Crystal, Theory, Calculated band gap [eV]
rock-salt manganese monosulfide, revTPSS, 0.95